According to LAK, ordered Mg0.5Zn0.5O in P-6m2, no. 187 has a calculated widest gap near the Fermi level of 2.035 eV and a calculated gap between filled and empty levels of 2.035 eV. As measured, Mg0.5Zn0.5O (alloy) has a band gap of 4.5 eV (film).

According to WC, the (1 0 0) face of NaZnSb (sodium zinc antimonide) in P4/nmm, no. 129 (film thickness 11.0 Å) has an ionization energy of 3.36 eV.